Formula & Space group & System & Theory & Remark & Result \\
\hline
Zr2NbSb & P4/mmm & - & MS-B86bl & - & cell volume per atom 21 Å3/atom \\
Zr2FeIr & P4/mmm & - & MACE-MPA-0 (machine-learned potential) & - & Hill shear modulus 49.41 GPa; modulus of elasticity (Hill average) 133.3 GPa; C11 215.4 GPa; C12 110.1 GPa; C13 117.6 GPa; C33 206.4 GPa \\
ordered ScTe0.75Se0.25 & Pm-3m & Imma order with 50% unlike pairs & WC & doubtful: it includes the strain energy of another functional's geometry & ΔE relative to the Cmmm configuration 55.74 meV atom⁻¹ \\
ordered Zr0.5Hf0.5O2 & Pmmm & - & DFT (r2SCAN) & - & reciprocal of the direction-averaged inverse hole effective mass 1.942 m₀ \\
PbSnSeTe & P4mm & -3% uniaxial strain along [001] & DFT-PBEsol & - & average transverse strain 0.131 % \\
Tm2PdPtBi2 & P-4m2 & - & DFT-PBEsol & doubtful: the average over energy may be far from the value at the Fermi level itself, and can even change the other way & D(E) averaged from about 0.2 eV below to about 0.2 eV above E_F 3.301 states/eV per atom \\
C8H9ClN2O3 & P-1 & - & r²SCAN+D3(BJ) & - & ΔE_f -0.4 eV/atom \\
USn & R-3m & +0.8% uniaxial strain along [0001] & DFT (LDA) & - & net spin moment 0.9 μ_B/atom \\
Ga3AlN2Sb2 & Pm & - & DFT-PBEsol & - & cell volume per atom 18 Å3/atom \\
Pt12Ag3Sn & P4/mmm & - & MACE-MPA-0 (machine-learned potential) & - & ΔE_f -0.1 eV/atom \\
IrCuAl2 & Cmme & at 3 GPa & DFT (r2SCAN) & - & distance from Ir to its farthest first-shell neighbor 3.141 Å; volume change -1.504 % \\
Y2ZrIr3 & P4/mmm & +2% biaxial strain in the (001) plane & PET-MAD-S 1.6 (machine-learned potential) & - & E_strain 6.175 meV atom⁻¹; average in-plane normal stress (+ tensile, − compressive) 2.277 GPa \\